GGA-PBE run on WV₇CN₅ (space group Amm2), using the Nb₇WCN₅ cell parameters finished: DOS within ~0.4 eV of EF = 0.651 states/eV per atom, spin polarization near EF = 2.13 %
GGA-PBE run on yttrium indium aluminum nitride (Y₂InAl₂N₅) (space group R3m) finished: direction-averaged hole mass mh (harmonic mean) = 0.631 m₀